HSE run on tetragonal AgAu2Sb (space group No. 123) finished: softest optical mode frequency at q = 0 (negative if unstable) = 46.42 cm-1
GGA-PBEsol run on NaZn2AlSe4 (space group I-42m) finished: direction-averaged hole mass m_h (harmonic mean) = 0.359 m_0
r2SCAN+rVV10 run on PbCO3 (space group Pmmn) finished: theoretical E_g = 3.7 eV; vs expt.: PbCO3 (Pnma): band gap 4.4 eV
PET-OMat-S (machine-learned potential) run on orthorhombic Zn3MgSTe3 (space group No. 38) finished: softest optical mode frequency at q = 0 (negative if unstable) = 31.51 cm-1